First-principles data

* Co₂(CO)₈/SiH₄ thermal ALD of CoSi (Co₂(CO)₈ dosed first) on Co/Si-terminated CoSi(100), doses: 10 Pa for 2 s then 100 Pa for 10 s, with 5 s purges: a mean-field microkinetic model on rev-vdW-DF2 (worse than guessing on published processes) (remark: this model missed its lab check; growth from the precursor alone may be false; the model has no sink for the precursor's carbon, so any that stays limits growth; self-limited growth, off the film's composition, with solid SiC favoured) net Co gain per ALD cycle at a substrate temperature of 100 °C 0.90 atoms/nm², net Si gain per ALD cycle at a substrate temperature of 100 °C 1.8 atoms/nm²
* thermal atomic layer deposition of CoSi₂ from sequential pulses of Co(acac)2 and SiH₃CH₃ on the Si-terminated CoSi₂(111) surface, doses: 10 Pa for 2 s then 100 Pa for 10 s, with 5 s purges, acac: acetylacetonate: a mean-field microkinetic model on rev-vdW-DF2 (worse than guessing on published processes) (remark: this model missed its lab check; growth from the precursor alone may be false; the model has no sink for the precursor's carbon, so any that stays limits growth; saturation is unsure, as dense layers rebuild the surface; no growth of CoSi2, with solid SiO2 favoured; that may be false, as this functional puts deposition too far uphill) net Co gain per ALD cycle at a substrate temperature of 100 °C 0.00 atoms/nm², net Si gain per ALD cycle at a substrate temperature of 100 °C 0.00 atoms/nm², net Co gain per ALD cycle at a substrate temperature of 200 °C 0.00 atoms/nm², net Si gain per ALD cycle at a substrate temperature of 200 °C 0.00 atoms/nm², net Co gain per ALD cycle at a substrate temperature of 300 °C 0.00 atoms/nm², net Si gain per ALD cycle at a substrate temperature of 300 °C 0.00 atoms/nm²